Relaxed structures from a DFT study of interstitial O near the interface of SiO2 on Si(111)

They can include metastable forms and reference structures, such as a clean host or a free molecule. Learned potentials proposed many of the starting structures, and made any amorphous part.

A periodic cell (H6O86Si182), relaxed in HSE06:
274
Lattice="11.5491 0 0 0 13.3358 0 -0.2515 0.7446 30.4363" pbc="T T T"
Si 9.567 3.57 0.644
Si 7.584 0.142 0.692
Si 11.508 0.225 0.717
Si 2.011 3.419 0.734
Si 0.043 6.856 0.74
Si 3.773 6.885 0.725
Si 1.873 10.246 0.741
Si 9.618 10.242 0.679
Si 5.621 10.303 0.68
Si 3.821 0.358 0.812
Si 5.706 3.566 0.853
Si 7.635 6.815 0.875
Si 7.613 9.14 1.339
Si 7.659 2.408 1.434
Si 11.511 2.461 1.442
Si 1.917 5.681 1.486
Si 9.628 5.77 1.518
Si 3.774 9.108 1.507
Si 11.512 9.099 1.493
Si 1.897 12.479 1.486
Si 9.565 12.454 1.467
Si 5.674 5.785 1.599
Si 5.675 12.464 1.569
Si 3.851 2.468 1.779
Si 7.629 9.133 3.747
Si 7.653 2.434 3.813
Si 11.497 2.458 3.821
Si 11.488 9.111 3.843
Si 1.873 12.464 3.847
Si 9.56 12.458 3.826
Si 1.885 5.743 3.85
Si 5.694 5.793 3.926
Si 9.598 5.775 3.864
Si 3.788 9.116 3.858
Si 5.694 12.457 3.906
Si 3.805 2.458 4.065
Si 9.573 1.342 4.616
Si 7.648 4.667 4.609
Si 1.862 7.985 4.611
Si 5.725 8.033 4.634
Si 9.542 8.018 4.601
Si 7.638 11.333 4.611
Si 11.485 11.345 4.61
Si 1.84 1.333 4.68
Si 5.751 1.333 4.697
Si 3.786 4.693 4.738
Si 11.504 4.661 4.652
Si 3.77 11.336 4.663
Si 1.838 1.338 7.03
Si 5.73 1.339 7.033
Si 9.56 1.349 6.975
Si -0.058 4.678 6.999
Si 7.643 4.685 6.966
Si 1.858 8.004 6.965
Si 5.717 8.033 6.99
Si 9.547 8.021 6.97
Si 3.772 11.346 7.014
Si 7.638 11.339 6.972
Si 11.474 11.35 6.968
Si 3.783 4.693 7.061
Si 3.781 0.238 7.795
Si 7.648 0.22 7.775
Si 11.457 0.224 7.79
Si 1.851 3.568 7.799
Si 5.728 3.575 7.772
Si 9.555 3.573 7.756
Si 3.785 6.924 7.78
Si 7.629 6.907 7.774
Si 11.477 6.91 7.756
Si 1.834 10.224 7.756
Si 5.709 10.249 7.781
Si 9.557 10.239 7.772
Si 1.847 3.579 10.14
Si 5.73 3.582 10.112
Si 9.549 3.588 10.103
Si -0.066 6.92 10.116
Si 3.778 6.918 10.125
Si 7.622 6.92 10.138
Si 1.822 10.226 10.106
Si 5.703 10.255 10.135
Si 9.553 10.253 10.134
Si 7.629 13.565 10.122
Si 11.444 13.568 10.143
Si 3.773 0.249 10.156
Si 3.797 2.5 10.889
Si 7.644 2.451 10.89
Si 11.453 2.469 10.888
Si 1.855 5.803 10.914
Si 5.69 5.794 10.911
Si 9.559 5.814 10.888
Si 3.759 9.143 10.877
Si 11.453 9.126 10.946
Si 7.63 9.15 10.919
Si 1.828 12.446 10.877
Si 5.703 12.471 10.935
Si 9.52 12.465 10.96
Si -0.096 2.48 13.227
Si 3.807 2.537 13.23
Si 7.655 2.454 13.236
Si 9.57 5.826 13.235
Si 3.745 9.146 13.213
Si 1.808 12.441 13.215
Si 1.858 5.808 13.273
Si 5.679 5.789 13.267
Si 11.433 9.126 13.32
Si 7.629 9.165 13.277
Si 5.691 12.482 13.297
Si 9.485 12.485 13.328
Si 1.873 1.367 13.829
Si 7.652 4.688 13.938
Si 5.682 8.04 13.932
Si 5.703 1.399 14.017
Si -0.073 4.693 14.031
Si 1.845 8.028 14.048
Si 3.741 11.356 14.001
Si 9.562 1.381 14.121
Si 9.495 8.009 14.133
Si 11.406 11.37 14.054
Si 3.755 4.726 14.17
Si 7.575 11.354 14.186
Si 1.913 1.356 16.109
Si 5.672 8.053 16.242
Si 7.675 4.66 16.253
Si 3.689 11.354 16.337
Si 5.693 1.422 16.357
Si -0.05 4.706 16.381
Si 1.843 8.036 16.399
Si 11.335 11.377 16.405
Si 9.593 1.412 16.514
Si 9.45 7.953 16.526
Si 3.751 4.747 16.606
Si 7.523 11.349 16.606
Si 3.775 13.587 17.01
Si 1.803 3.461 17.138
Si 5.77 3.654 17.149
Si 7.422 6.798 17.145
Si 1.713 10.28 17.069
Si 0.064 13.631 17.064
Si -0.075 6.919 17.171
Si 5.514 10.183 17.217
Si 7.588 13.665 17.17
Si 9.586 3.676 17.263
Si 3.827 7.068 17.276
Si 9.459 10.173 17.311
H 3.724 13.606 18.489
O 0.578 0.461 18.634
O 1.547 3.001 18.718
O 6.89 6.481 18.696
O 1.524 10.324 18.694
O 7.406 0.592 18.79
O 6.087 3.899 18.758
O 5.153 9.917 18.82
O 9.677 3.891 18.907
O 4.12 7.478 18.87
O 9.524 9.966 18.96
Si 1.231 1.639 19.537
Si 0.111 6.803 19.503
Si 6.51 5.198 19.638
Si 4.455 8.798 19.785
H 1.169 5.844 19.889
O 7.984 11.737 20.034
O 10.213 6.241 20.061
O 0.515 8.281 20.085
Si 1.514 9.561 20.107
Si 8.035 13.338 20.138
Si 9.457 4.807 20.241
O 9.556 0.495 20.298
O 2.579 1.121 20.262
O 3.043 9.202 20.439
Si 8.867 10.43 20.362
O 7.863 4.915 20.47
O 5.244 5.426 20.636
O 0.155 1.911 20.704
O 7.884 9.344 21.032
O 5.42 8.668 21.087
O 1.05 10.624 21.211
Si 10.662 0.89 21.397
O 7.239 13.834 21.417
O 4.812 1.427 21.545
O 9.994 10.74 21.455
O 10.023 4.148 21.588
Si 3.215 1.496 21.69
O -0.147 12.891 21.897
Si 6.57 9.389 21.977
Si -0.157 11.286 22.022
O 2.77 2.994 22.122
Si 5.122 5.653 22.233
Si 6.107 1.013 22.402
O 6.249 10.902 22.48
O 10.046 1.736 22.633
O 6.531 6.349 22.567
O 1.272 6.847 22.603
O 3.839 6.538 22.705
O 2.696 13.811 22.842
Si 10.436 3.296 22.88
H 0.462 7.173 22.996
O 5.114 4.285 23.09
O 6.702 2.248 23.24
O 0.445 3.444 23.156
O 6.811 8.687 23.42
Si 2 3.422 23.486
O 5.712 13.219 23.463
Si 2.475 6.391 23.587
O -0.001 10.858 23.557
Si 6.94 7.154 23.884
Si 6.063 11.711 23.873
O 2.419 4.852 24.038
Si 6.069 3.457 24.08
O 8.562 6.927 24.129
O 9.753 3.824 24.233
Si 2.279 0.748 24.391
O 2.357 2.34 24.634
O 0.753 13.638 24.619
O 7.288 4.34 24.651
O 4.82 11.164 24.736
O 2.31 10.893 24.941
O 7.362 11.733 24.858
H 9.867 13.154 24.932
O 5.897 6.722 25.038
O 2.334 7.182 24.998
Si 0.726 10.607 24.966
Si 8.769 4.602 25.209
O 5.194 2.931 25.334
O 8.977 6.238 25.3
O 0.566 9.058 25.334
O 3.276 13.286 25.375
Si 3.548 11.702 25.567
Si 11.15 13.109 25.627
O 0.039 11.596 26.041
Si 1.444 7.949 26.104
Si 7.557 11.916 26.459
Si 5.78 6.356 26.613
O 8.99 4.227 26.748
O 11.073 0.678 26.947
Si 5.25 3.309 26.908
O 8.951 11.227 26.908
O 7.542 13.472 26.9
O 5.881 4.796 26.995
O 0.332 7.113 26.955
O 4.368 6.83 27.198
O 7.019 7.168 27.193
O 2.444 8.574 27.215
O 6.375 11.178 27.24
O 3.79 11.458 27.151
O 3.813 3.273 27.618
O 6.191 2.257 27.667
O 10.648 9.339 27.829
O 1.707 1.779 27.903
O 11.052 3.117 27.983
Si 3.748 8.062 28.02
Si 5.018 10.825 28
Si 7.376 1.25 28.056
Si 0.12 1.621 28.092
Si 9.491 3.5 28.089
O 9.465 7.015 28.111
Si 10.905 7.746 28.087
O 4.849 9.229 28.065
Si 9.348 10.256 28.135
O 8.731 2.09 28.202
Si 7.99 7.629 28.353
O 8.118 9.235 28.406
Si 2.828 2.615 28.706
O 9.237 4.372 29.423
O -0.238 0.949 29.511
O 0.012 7.555 29.544
O 3.405 7.601 29.518
O 9.539 11.132 29.475
O 5.092 11.358 29.515
O 7.111 13.944 29.51
O 3.606 1.54 29.648
O 2.114 3.792 29.586
O 7.302 7.156 29.716
H 1.627 10.977 29.685
H 5.297 4.324 29.809

A periodic cell (H6O86Si182, charge -2), relaxed in HSE06:
274
Lattice="11.5491 0 0 0 13.3358 0 -0.2515 0.7446 30.4363" pbc="T T T"
Si 9.501 3.598 0.532
Si 7.61 0.283 0.56
Si 5.691 10.39 0.634
Si 11.502 0.294 0.704
Si 0.029 6.867 0.747
Si 1.884 10.302 0.715
Si 9.647 10.321 0.665
Si 3.805 0.431 0.782
Si 1.955 3.49 0.795
Si 7.616 6.842 0.85
Si 3.742 6.904 0.754
Si 5.682 3.624 0.875
Si 7.645 9.181 1.304
Si 11.449 2.526 1.43
Si 3.813 9.173 1.425
Si 9.543 12.539 1.431
Si 7.639 2.48 1.451
Si 9.605 5.785 1.48
Si 11.525 9.138 1.457
Si 1.893 12.538 1.462
Si 5.712 12.567 1.479
Si 1.891 5.736 1.563
Si 5.658 5.836 1.619
Si 3.823 2.524 1.786
Si 7.643 9.179 3.714
Si 7.653 2.498 3.815
Si 11.473 2.511 3.807
Si 9.591 5.808 3.833
Si 3.807 9.17 3.796
Si 11.499 9.152 3.811
Si 1.876 12.512 3.82
Si 5.708 12.522 3.83
Si 9.563 12.514 3.791
Si 1.876 5.794 3.899
Si 5.695 5.847 3.939
Si 3.801 2.505 4.067
Si 9.564 1.389 4.616
Si 7.649 4.719 4.617
Si 1.88 8.048 4.596
Si 5.734 8.092 4.618
Si 9.552 8.056 4.571
Si 3.79 11.391 4.614
Si 7.64 11.386 4.57
Si 11.485 11.392 4.577
Si 1.827 1.382 4.658
Si 5.753 1.379 4.679
Si 3.789 4.738 4.746
Si 11.488 4.704 4.66
Si 9.558 8.058 6.944
Si 7.643 11.384 6.936
Si 11.48 11.392 6.938
Si 1.837 1.379 7.009
Si 5.735 1.378 7.014
Si 9.561 1.392 6.972
Si 7.649 4.732 6.966
Si 11.489 4.716 7
Si 1.872 8.054 6.95
Si 5.727 8.082 6.979
Si 3.786 11.39 6.974
Si 3.79 4.734 7.062
Si -0.061 6.952 7.742
Si 1.846 10.273 7.731
Si 9.562 10.28 7.741
Si 3.784 0.278 7.771
Si 7.651 0.258 7.762
Si 11.461 0.263 7.777
Si 1.855 3.605 7.792
Si 5.736 3.613 7.76
Si 9.556 3.616 7.763
Si 3.795 6.968 7.773
Si 7.64 6.952 7.769
Si 5.719 10.298 7.768
Si 3.782 0.283 10.133
Si 7.637 0.265 10.109
Si 11.454 0.268 10.13
Si 1.86 3.611 10.133
Si 5.741 3.617 10.095
Si 9.556 3.628 10.107
Si -0.054 6.949 10.102
Si 3.789 6.953 10.118
Si 7.64 6.953 10.136
Si 1.834 10.262 10.08
Si 5.717 10.296 10.124
Si 9.562 10.287 10.104
Si -0.086 2.507 10.879
Si 3.815 2.531 10.88
Si 7.649 2.488 10.882
Si 1.867 5.833 10.912
Si 5.703 5.825 10.903
Si 9.577 5.851 10.911
Si -0.087 9.156 10.917
Si 3.771 9.181 10.86
Si 7.646 9.185 10.907
Si 1.839 12.476 10.858
Si 5.711 12.514 10.929
Si 9.53 12.497 10.942
Si -0.082 2.512 13.216
Si 7.659 2.491 13.224
Si 3.833 2.559 13.223
Si 3.76 9.178 13.193
Si 1.822 12.459 13.192
Si 1.874 5.828 13.275
Si 5.694 5.814 13.258
Si 9.597 5.855 13.272
Si -0.107 9.145 13.286
Si 7.65 9.188 13.265
Si 5.702 12.525 13.293
Si 9.499 12.512 13.307
Si 1.89 1.388 13.782
Si 5.697 8.067 13.91
Si 7.665 4.719 13.951
Si 1.858 8.057 14.022
Si 3.757 11.384 13.991
Si 11.418 11.378 14.021
Si 5.727 1.436 14.054
Si 9.566 1.416 14.089
Si -0.042 4.707 14.076
Si 3.774 4.743 14.173
Si 9.516 8.049 14.162
Si 7.584 11.381 14.155
Si 1.927 1.348 16.05
Si 5.69 8.065 16.215
Si 7.695 4.699 16.268
Si 3.711 11.377 16.326
Si 5.73 1.465 16.412
Si 0.009 4.693 16.445
Si 1.857 8.068 16.366
Si 11.337 11.371 16.364
Si 9.588 1.45 16.468
Si 3.772 4.751 16.611
Si 9.486 8.001 16.576
Si 7.523 11.365 16.558
Si 0.038 13.63 16.946
Si 3.794 13.614 16.984
Si 7.45 6.846 17.147
Si 1.734 10.308 17.06
Si 1.875 3.39 17.174
Si 5.803 3.714 17.218
Si -0.03 6.936 17.181
Si 3.83 7.083 17.237
Si 5.529 10.188 17.199
Si 7.629 13.659 17.177
Si 9.599 3.71 17.274
Si 9.45 10.245 17.345
H 3.709 13.64 18.459
O 0.476 13.722 18.512
O 1.789 2.756 18.703
O 6.908 6.58 18.691
O 1.597 10.333 18.682
O 7.561 0.501 18.797
O 6.101 4.024 18.815
O 4.09 7.504 18.82
O 5.201 9.904 18.797
O 9.639 3.952 18.905
O 9.448 10.231 18.994
Si 1.255 1.425 19.493
Si 0.174 6.848 19.517
Si 6.523 5.338 19.699
Si 4.513 8.777 19.772
H 1.214 5.868 19.905
O 10.259 6.303 20.024
O 0.601 8.319 20.079
Si 1.596 9.604 20.12
Si 9.482 4.88 20.25
O 2.379 13.823 20.188
Si 8.037 13.434 20.278
O 7.89 11.826 20.413
O 9.557 0.513 20.514
O 0.121 1.896 20.515
O 7.899 5.075 20.499
O 3.13 9.246 20.451
Si 8.854 10.525 20.485
O 5.293 5.68 20.673
O 5.532 8.537 20.991
O 8.001 9.279 21.035
O 1.104 10.679 21.19
O 7.2 0.945 21.333
O 4.651 0.91 21.376
Si 10.766 0.969 21.468
O 10.06 10.792 21.502
Si 3.054 0.956 21.596
O 10.073 4.208 21.559
O 2.385 2.363 21.812
O -0.056 12.947 21.941
Si 6.756 8.881 22
Si -0.077 11.34 22.049
O 3.802 4.119 22.228
Si 4.731 5.401 22.197
Si 5.943 0.733 22.31
H 0.721 5.891 22.61
O 10.421 1.916 22.726
Si 10.809 3.507 22.826
O 0.803 3.867 22.762
O 3.871 6.647 22.836
O 1.223 6.702 22.752
O 7.125 7.597 22.891
O 6.032 12.572 22.865
O 2.726 13.385 22.908
O 6.115 5.192 23.021
O 6.451 10.064 23.044
Si 2.451 3.516 23.078
O 5.982 1.777 23.507
O 0.117 10.902 23.57
Si 2.498 6.35 23.715
Si 6.859 6.338 23.87
Si 6.198 11.39 23.922
O 10.209 4.084 24.212
O 2.511 4.826 24.176
Si 2.4 0.789 24.337
O 2.676 2.358 24.266
O 8.28 5.864 24.477
O 7.751 3.342 24.605
O 0.855 13.855 24.712
O 4.843 11.228 24.758
Si 6.498 2.372 24.91
H 9.953 13.292 24.874
Si 8.85 4.434 25
Si 0.772 10.686 25.021
O 7.398 11.713 24.965
O 5.838 6.656 25.085
O 2.351 7.273 25.05
O 2.354 10.963 25.059
O 0.557 9.158 25.438
O 3.355 13.379 25.427
O 5.248 3.197 25.54
Si 3.611 11.796 25.613
Si 11.213 13.251 25.614
O 6.966 1.29 25.968
O 0.056 11.723 26.026
Si 1.416 7.988 26.132
O 9.119 4.516 26.601
Si 7.561 11.685 26.584
Si 5.804 6.452 26.676
O 0.301 7.097 26.934
O 8.989 10.959 26.874
O 11.067 0.746 26.974
Si 5.233 3.5 27.125
O 6.384 10.71 27.136
O 5.972 4.953 27.245
O 4.395 6.967 27.238
O 7.03 7.374 27.165
O 3.899 11.537 27.192
O 2.361 8.578 27.32
O 7.524 12.984 27.493
Si 7.26 1.291 27.686
O 8.637 2.195 27.713
O 3.738 3.576 27.734
O 1.67 1.958 27.874
Si 9.398 3.576 27.894
O 6.004 2.375 27.96
O 10.975 3.213 27.967
O 10.741 9.297 27.977
Si 5.064 10.793 28.031
Si 0.086 1.747 28.073
O 9.454 7.005 28.101
Si 10.921 7.684 28.116
Si 3.655 8.065 28.125
Si 9.433 10.215 28.218
Si 7.998 7.646 28.389
O 4.633 9.296 28.419
Si 2.758 2.787 28.721
O 8.234 9.216 28.678
O 9.082 4.316 29.328
O 7.287 0.974 29.422
O -0.225 1.07 29.511
O 9.63 11.212 29.473
O 5.319 11.493 29.467
O 3.51 1.672 29.648
O 2.003 3.906 29.645
O 0.021 7.409 29.569
O 3.295 7.451 29.573
O 7.265 7.1 29.711
H 1.622 11.049 29.66
H 5.272 4.406 29.839

A periodic cell (H6O86Si182, charge +1, net moment 1 μB), relaxed in HSE06:
274
Lattice="11.5491 0 0 0 13.3358 0 -0.2515 0.7446 30.4363" pbc="T T T"
Si 9.55 3.609 0.582
Si 7.608 0.19 0.652
Si 11.456 0.26 0.69
Si 1.984 3.439 0.72
Si 0.032 6.881 0.724
Si 3.754 6.934 0.746
Si 1.86 10.268 0.727
Si 5.609 10.325 0.673
Si 9.592 10.252 0.669
Si 3.796 0.383 0.78
Si 5.69 3.593 0.827
Si 7.631 6.845 0.864
Si 7.657 2.449 1.412
Si 11.485 2.493 1.427
Si 7.598 9.164 1.355
Si 1.869 12.512 1.445
Si 1.907 5.704 1.484
Si 9.624 5.793 1.505
Si 11.502 9.124 1.484
Si 3.763 9.153 1.53
Si 5.682 12.508 1.515
Si 9.551 12.465 1.475
Si 5.668 5.814 1.583
Si 3.841 2.493 1.757
Si 7.649 2.459 3.792
Si 11.481 2.481 3.806
Si 1.874 5.76 3.844
Si 7.619 9.15 3.752
Si 11.48 9.128 3.832
Si 1.855 12.487 3.813
Si 9.55 12.47 3.826
Si 5.686 5.812 3.911
Si 9.591 5.79 3.85
Si 3.779 9.143 3.869
Si 5.692 12.483 3.863
Si 3.795 2.476 4.043
Si 9.566 1.36 4.611
Si 7.645 4.687 4.603
Si 1.856 8.003 4.611
Si 9.54 8.033 4.598
Si 5.719 8.05 4.638
Si 3.766 11.373 4.644
Si 7.628 11.354 4.609
Si 11.483 11.361 4.604
Si 1.831 1.353 4.663
Si 5.75 1.353 4.678
Si 3.784 4.711 4.729
Si 11.499 4.68 4.652
Si 1.834 1.348 7.016
Si 5.727 1.349 7.016
Si 9.555 1.358 6.969
Si 7.64 4.696 6.958
Si 11.488 4.688 6.996
Si 1.854 8.013 6.963
Si 5.714 8.042 6.99
Si 9.546 8.03 6.965
Si 3.769 11.365 6.998
Si 7.631 11.351 6.967
Si 11.474 11.36 6.959
Si 3.782 4.701 7.052
Si 7.647 0.231 7.775
Si 11.459 0.234 7.786
Si 3.781 0.252 7.791
Si 1.853 3.577 7.796
Si 5.731 3.583 7.766
Si 9.555 3.583 7.756
Si 3.785 6.932 7.781
Si 7.631 6.917 7.774
Si 11.478 6.921 7.76
Si 1.839 10.236 7.75
Si 5.706 10.262 7.78
Si 9.558 10.251 7.766
Si 1.851 3.58 10.138
Si 5.736 3.582 10.105
Si 9.551 3.589 10.102
Si -0.064 6.921 10.117
Si 3.781 6.918 10.125
Si 7.626 6.92 10.135
Si 1.827 10.228 10.1
Si 5.703 10.258 10.135
Si 9.557 10.255 10.128
Si 7.63 13.566 10.124
Si 11.448 13.568 10.139
Si 3.775 0.25 10.152
Si -0.089 2.469 10.886
Si 3.807 2.501 10.888
Si 7.651 2.453 10.896
Si 1.861 5.805 10.918
Si 5.699 5.793 10.911
Si 9.565 5.815 10.894
Si -0.087 9.129 10.948
Si 3.764 9.144 10.882
Si 7.638 9.153 10.917
Si 1.834 12.445 10.882
Si 5.707 12.475 10.943
Si 9.528 12.466 10.963
Si 7.664 2.446 13.242
Si -0.087 2.47 13.224
Si 3.82 2.529 13.228
Si 9.578 5.818 13.24
Si 3.751 9.139 13.217
Si 1.815 12.429 13.222
Si 1.865 5.802 13.276
Si 5.692 5.779 13.265
Si -0.105 9.12 13.322
Si 7.641 9.158 13.273
Si 5.696 12.477 13.307
Si 9.495 12.475 13.332
Si 1.888 1.359 13.823
Si 5.697 8.033 13.928
Si 5.718 1.396 14.038
Si -0.062 4.681 14.032
Si 7.666 4.679 13.954
Si 3.751 11.347 14.02
Si 9.578 1.371 14.128
Si 1.858 8.021 14.063
Si 9.511 8.003 14.138
Si 11.417 11.36 14.077
Si 3.769 4.718 14.167
Si 7.586 11.345 14.188
Si 1.934 1.337 16.099
Si 5.691 8.033 16.234
Si 7.696 4.642 16.27
Si 5.712 1.415 16.382
Si -0.037 4.68 16.379
Si 1.854 8.015 16.417
Si 3.698 11.333 16.359
Si 11.342 11.352 16.433
Si 9.613 1.385 16.519
Si 9.474 7.939 16.529
Si 3.768 4.731 16.594
Si 7.532 11.328 16.602
Si 3.795 13.573 17.019
Si 1.829 3.444 17.129
Si 7.452 6.792 17.147
Si 1.725 10.258 17.107
Si 0.097 13.61 17.069
Si 5.788 3.656 17.176
Si -0.061 6.886 17.184
Si 5.535 10.157 17.226
Si 7.61 13.639 17.179
Si 9.61 3.645 17.28
Si 3.854 7.045 17.274
Si 9.458 10.151 17.34
H 3.728 13.601 18.497
O 0.645 13.776 18.623
O 1.592 2.988 18.708
O 6.941 6.502 18.704
O 1.535 10.293 18.731
O 7.435 0.54 18.798
O 6.075 3.943 18.781
O 5.2 9.87 18.827
O 9.706 3.832 18.922
O 4.177 7.428 18.864
O 9.469 9.925 18.983
Si 1.284 1.625 19.531
Si 0.173 6.727 19.511
Si 6.556 5.228 19.657
H 1.271 5.791 19.838
Si 4.51 8.742 19.791
O 10.317 6.13 20.124
O 0.558 8.212 20.074
Si 1.556 9.489 20.127
O 7.962 11.699 20.106
Si 8.058 13.302 20.159
O 2.626 1.124 20.273
Si 9.499 4.728 20.275
O 9.599 13.746 20.277
O 3.091 9.135 20.427
Si 8.863 10.396 20.412
O 7.91 4.914 20.463
O 0.177 1.892 20.667
O 5.346 5.503 20.701
O 5.469 8.616 21.096
O 7.923 9.312 21.145
Si 10.734 0.81 21.346
O 1.105 10.499 21.278
O 7.277 0.542 21.413
O 10.044 10.721 21.437
O 4.843 1.476 21.574
O 9.969 4.012 21.627
Si 3.242 1.515 21.71
O -0.014 12.829 21.788
Si 6.569 9.358 22.036
Si -0.102 11.239 22.014
O 2.758 3.006 22.122
Si 5.225 5.664 22.304
Si 6.143 1.034 22.412
O 6.231 10.881 22.488
O 10.139 1.591 22.625
O 1.391 6.896 22.567
O 6.661 6.292 22.726
O 3.945 6.558 22.766
Si 10.442 3.159 22.9
H 0.535 7.117 22.934
O 2.717 13.83 22.859
O 5.159 4.264 23.099
O 0.43 3.469 23.173
O 6.754 2.243 23.281
O 5.726 13.219 23.438
Si 1.992 3.44 23.487
O 6.711 8.681 23.509
Si 2.546 6.411 23.593
O -0.01 10.891 23.572
Si 6.058 11.714 23.868
O 2.437 4.868 24.022
Si 6.874 7.173 24.044
Si 6.087 3.436 24.118
O 9.697 3.511 24.282
O 9.223 6.012 24.328
Si 2.274 0.768 24.402
O 2.342 2.361 24.64
O 0.747 13.657 24.625
O 8.376 7.084 24.746
O 4.816 11.192 24.746
O 7.267 4.322 24.772
O 7.362 11.732 24.844
O 2.31 10.918 24.937
H 9.863 13.118 24.877
O 2.36 7.188 25.008
Si 0.728 10.625 24.972
Si 8.823 4.583 25.07
O 5.719 6.729 25.099
O 5.155 2.886 25.318
O 0.578 9.071 25.323
O 3.267 13.311 25.395
Si 3.542 11.727 25.573
Si 11.127 13.11 25.607
Si 1.458 7.966 26.094
O 0.044 11.612 26.052
Si 7.554 11.953 26.438
O 9.115 4.572 26.654
Si 5.697 6.296 26.664
O 7.533 13.516 26.848
O 10.98 0.687 26.921
Si 5.137 3.255 26.892
O 0.341 7.137 26.95
O 8.95 11.275 26.899
O 5.783 4.73 27.019
O 6.998 7.037 27.211
O 2.451 8.604 27.204
O 6.375 11.229 27.242
O 3.782 11.466 27.156
O 4.327 6.786 27.332
O 3.673 3.26 27.549
O 5.988 2.155 27.696
O 10.637 9.365 27.82
O 1.601 1.752 27.943
O 8.561 2.34 27.883
O 10.983 3.156 27.9
Si 7.332 1.323 27.967
Si 9.455 3.667 27.951
Si 3.735 8.096 28.038
O 4.873 9.231 28.023
Si 5.023 10.833 27.982
Si 0.005 1.648 28.06
O 9.464 7.039 28.068
Si 10.901 7.773 28.066
Si 9.316 10.263 28.098
Si 7.976 7.622 28.306
O 8.078 9.231 28.284
Si 2.739 2.616 28.683
O 9.215 4.422 29.366
O 11.13 1.019 29.487
O -0.008 7.576 29.533
O 9.475 11.104 29.467
O 5.087 11.345 29.508
O 7.28 14.045 29.459
O 3.558 1.569 29.624
O 2.057 3.807 29.572
O 3.355 7.727 29.552
O 7.324 7.206 29.708
H 1.628 10.977 29.673
H 5.281 4.348 29.784
